Crystal, Case, Functional, Remark, Quadrupolar coupling C_Q(²H) [MHz], Electric field gradient asymmetry parameter
amorphous InGaZnO4 of low density (5.24 g/cm³), "H atom (neighbours Ga at 1.57 Å (which has 4 O); nearest O at 2.70 and 2.79 Å) at an O vacancy holding one H (charge -1; as H on metal; the missing O was bonded to 2 Ga and 1 Zn; nearest metals Zn at 1.5 Å, Ga at 1.7 Å, Ga at 2.1 Å, In at 3.3 Å and In at 3.8 Å)", HSE06 on r2SCAN geometries, "such values missed their lab check, which had only other elements; a learned potential made the glass; metals trap two of the electrons, and in HSE06 such forms are almost never as stable as charge +1", 0.071, 0.06